Computed values

Calculations on 72.6HfO2-27.4Sc2O3 glass (mol%) with r2SCAN+rVV10 (remark: a learned potential made the glass) yield a mass density ρm of 7.40 g/cm3. Calculations on Si0.67Y0.12Al0.11La0.1O1.548N0.191 glass with a learned potential yield a dens. of 3.217 g/cm3, a number density n of 71.920 atoms/nm³ and an average cation CN of 4.600. With r2SCAN+rVV10, we obtain for 36.6SnO2-31.2ZnO-24.7HfO2-7.5Ga2O3 glass (mol%) (remark: a learned potential made the glass) a dens. of 6.865 g/cm3, a modulus of elasticity in tension of 111.568 GPa, a mean coordination of the cations of 5.346, an average bond length of 2.038 Å and a ΔEf of -2.239 eV atom⁻¹. Calculations on non-crystalline Zr61Y39 with r2SCAN (remark: a learned potential made the glass; some cells are partly ordered) yield a mass density ρm of 5.57 g/cm3. Calculations on 40.2HfO2-34.5MgO-14.9Al2O3-10.3TiO2 glass (mol%) with r2SCAN+rVV10 (remark: a learned potential made the glass) yield a dens. of 5.900 g/cm3, a modulus of elasticity in tension of 139.731 GPa, a mean coordination of the cations of 5.372, an average bond length of 2.002 Å and a ΔEf of -3.364 eV atom⁻¹. Calculations on La0.54Y0.24Al0.22O0.629N0.581 glass with r2SCAN+rVV10 (remark: a learned potential made the glass) yield a mass density ρm of 5.49 g/cm3. Calculations on non-crystalline Fe66B29C5 with r2SCAN (remark: a learned potential made the glass) yield a dens. of 7.054 g/cm3, a mean coordination of 11.645, an average bond length of 2.386 Å and a ΔEf of 0.027 eV atom⁻¹. Calculations on amorphous Zr75Lu16Y9 oxide with r2SCAN+rVV10 (remark: a learned potential made the glass) yield a dens. of 6.166 g/cm3, a modulus of elasticity in tension of 144.954 GPa, a mean coordination of the cations of 6.577, an average bond length of 2.174 Å and a ΔEf of -3.702 eV atom⁻¹. Calculations on Co57B34P9 glass with r2SCAN (remark: a learned potential made the glass) yield a mass density ρm of 7.43 g/cm3. Calculations on non-crystalline Fe38Co27B24Sc11 with r2SCAN (remark: a learned potential made the glass) yield a mass density ρm of 6.69 g/cm3. With r2SCAN+rVV10, we obtain for As23Ga23Ge21Se33 glass (remark: a learned potential made the glass) a mass density ρm of 4.94 g/cm3. Calculations on non-crystalline Mo80Si20 with r2SCAN (remark: a learned potential made the glass) yield a mass density ρm of 8.92 g/cm3. With r2SCAN, we obtain for non-crystalline Ni57.5Nb42.5 (remark: a learned potential made the glass) a mass density ρm of 8.85 g/cm3. Calculations on Ge50Se25S25 glass with r2SCAN+rVV10 (remark: a learned potential made the glass) yield a mass density ρm of 4.23 g/cm3. With r2SCAN+rVV10, we obtain for 80.2HfO2-10.8Lu2O3-5.4Ta2O5-3.6La2O3 glass (mol%) (remark: a learned potential made the glass) a dens. of 9.151 g/cm3, a modulus of elasticity in tension of 135.074 GPa, a mean coordination of the cations of 6.383, an average bond length of 2.146 Å and a ΔEf of -3.686 eV atom⁻¹. Calculations on non-crystalline Co66P24B10 with r2SCAN (remark: a learned potential made the glass) yield a mass density ρm of 7.59 g/cm3.